First-principles data

Crystal & Symmetry & Case & Method & ⟨d(B–As)⟩ (defect B, 4 neighbors, 64-site cell, 1 k-point) [Å] \\
\hline
zinc blende GaAs & F-43m, No. 216 & B$_{Ga}$-Cu$_{Ga}$ associate, charge -1, Cs symmetry & PBEsol at r2SCAN's lattice & 2.164 \\